Si(111):H with one H per top Si, etch step (*Si)SiH(OH)2 + H2O(g) → *SiH + SiH(OH)3(g) (H2O breaking the last Si-Si back bond), 1.15 nm² cell; transition-state theory on RPBE//r²SCAN+rVV10 (remark: r2SCAN+rVV10 missed its lab check on barriers); log10 of the rate per vacant site in s⁻¹ for barrier crossing from the gas phase, 1 Torr and 25 °C: -18.7; log10 of the rate per vacant site in s⁻¹ for barrier crossing from the gas phase, 1 Torr and 250 °C: -9.8; log10 of the rate per vacant site in s⁻¹ for barrier crossing from the gas phase, 1 Torr and 600 °C: -5.0
α-cristobalite SiO2(101) with 4.9 F per nm², etch step (*O)2SiF2 + ClF3(g) → (*O)SiF3 + *OClF2 (ClF3 breaking the Si-O back bond; once the site has reacted with 1 HF), 1.63 nm² cell; transition-state theory on HSE06-D3(BJ)//r²SCAN+rVV10 (remark: r2SCAN+rVV10 missed its lab check on barriers; a lower path may exist); base-10 logarithm of the reaction rate in s⁻¹ per unoccupied site, starting from the gaseous reactant at 1 Torr and 25 °C: -12.9; base-10 logarithm of the reaction rate in s⁻¹ per unoccupied site, starting from the gaseous reactant at 1 Torr and 250 °C: -7.3; base-10 logarithm of the reaction rate in s⁻¹ per unoccupied site, starting from the gaseous reactant at 1 Torr and 600 °C: -4.0; log10 of the rate constant in s⁻¹ for reaction from the adsorbed state at 25 °C: -5.6; log10 of the rate constant in s⁻¹ for reaction from the adsorbed state at 250 °C: 1.5; log10 of the rate constant in s⁻¹ for reaction from the adsorbed state at 600 °C: 5.3